When the (100) surface of ZnCl2 (space group Pna21) (12.8 Å film) is calculated with DFT (PBEsol), the surface energy per unit area is 0.3 J/m².
When the (110) TiNbCN surface (space group P4/mmm) (4.4 Å film) is calculated with WC (remark: doubtful: it includes the strain energy of another functional's geometry), the surface energy per unit area is 1.8 J/m².
We ran SevenNet-0 (machine-learned potential) on the (11-20) AlBN<sub>2</sub> surface (space group P3m1) (8.6 Å film) and found that its surface energy per unit area is 0.9 J/m².
Measurements on Al2O3 (phase not stated) find a mean surface energy of 0.905 J/m² (polycrystal). When the (001) theta-alumina surface (space group C2/m) (21.9 Å film) is calculated with PBE+D3 (remark: doubtful: it includes the strain energy of another functional's geometry), the surface energy per unit area is 1.7 J/m².
We ran DFT (PBEsol) on the (0001) Mg<sub>3</sub>Au surface (space group P6<sub>3</sub>/mmc) (17.0 Å film) and found that its surface energy per unit area is 1.0 J/m².
We ran r2SCAN meta-GGA on the (111) L12 MnPt<sub>3</sub> surface (space group Pm-3m) (20.1 Å film) (remark: doubtful: it includes the strain energy of another functional's geometry) and found that its surface energy per unit area is 1.8 J/m².
When the (100) surface of CuAlH4 (space group Cmmm) (5.9 Å film) is calculated with MACE-MPA-0 (machine-learned potential), the surface energy per unit area is 0.7 J/m².
We ran DFT (PBEsol) on the (001) surface of CaBi2 (space group Cmcm) (4.5 Å film) and found that its surface energy per unit area is 0.6 J/m².
We ran DFT (PBEsol) on the (001) pyrite-type tin dioxide surface (space group Pa-3) (7.7 Å film) and found that its surface energy per unit area is 1.7 J/m².
We ran TPSS on the (11-20) surface of HgGeNAs (space group P3m1) (3.9 Å film) (remark: doubtful: it includes the strain energy of another functional's geometry) and found that its surface energy per unit area is 0.3 J/m².
When the (010) surface of W3Mo (space group Cmmm) (8.9 Å film) is calculated with DFT-LDA, the surface energy per unit area is 3.5 J/m².
We ran DFT (PBE) on the (100) GaAl<sub>4</sub>As<sub>5</sub> surface (space group Imm2) (4.1 Å film) and found that its surface energy per unit area is 0.6 J/m².
In the lab, InP (F-43m) shows a surface energy of 0.86 J/m² (single crystal, (110) face, indentation bend fracture). When the (11-20) surface of wurtzite InP (space group P63mc) (8.4 Å film) is calculated with r2SCAN meta-GGA, the surface energy per unit area is 0.6 J/m².
We ran DFT (PBEsol) on the (100) La<sub>2</sub>Ni<sub>2</sub>In surface (space group P4/mbm) (7.5 Å film) and found that its surface energy per unit area is 1.2 J/m².
When the (110) cadmium telluride surface (13.9 Å film) is calculated with DFT (PBEsol), the surface energy per unit area is 0.3 J/m².
When the (100) orthorhombic dicobalt silicide surface (9.6 Å film) is calculated with r2SCAN meta-GGA (remark: doubtful: it includes the strain energy of another functional's geometry), the surface energy per unit area is 2.4 J/m².
When the (100) surface of Ti2SiGe (space group Pmn21) (9.2 Å film) is calculated with r2SCAN meta-GGA, the surface energy per unit area is 1.7 J/m².
We ran DFT (PBEsol) on the (001) diiron arsenide surface (space group P4/nmm) (11.6 Å film) and found that its surface energy per unit area is 1.0 J/m².
We ran PBEsol+D3 on the (11-20) surface of Zn3SeTe2 (space group P3m1) (8.5 Å film) and found that its surface energy per unit area is 0.5 J/m².
We ran DFT (PBE) on the (001) wolframite-type manganese molybdate surface (space group P2/c) (5.0 Å film) (remark: not the ground state) and found that its surface energy per unit area is 0.4 J/m².
When the (11-20) MoRu surface (space group P-6m2) (9.7 Å film) is calculated with DFT (PBE), the surface energy per unit area is 2.6 J/m².
We ran PET-MAD-S 1.6+D3(BJ) (machine-learned potential) on the (010) Cd<sub>4</sub>S<sub>3</sub>Se surface (space group Cm) (10.6 Å film) and found that its surface energy per unit area is 0.5 J/m².
We ran PET-OMAD-S (machine-learned potential) on the (010) Cd<sub>3</sub>S<sub>2</sub>Se surface (space group Imm2) (18.8 Å film) and found that its surface energy per unit area is 0.4 J/m².
We ran DFT (PBE) on the (0 1 0) surface of orthorhombic WTa2CN2 (space group Amm2) (18.4 Å film) and found that its surface energy per unit area is 3.2 J/m².